DFT results

trigonal Cd3HgS2Te2 (space group P3m1) / HSE06 / calculated smallest direct gap 0.532 eV